Computed values

Formula	Space group	Functional	Result
La2HfSe5	Pnma, no. 62	DFT-r2SCAN	mean La on-site force constant 101 N/m; mean Hf on-site force constant 155 N/m; mean Se on-site force constant 102 N/m
Sr2InGaS5	Cmc21, no. 36	DFT-r2SCAN	mean Sr on-site force constant 74 N/m; mean In on-site force constant 122 N/m; mean Ga on-site force constant 178 N/m; mean S on-site force constant 109 N/m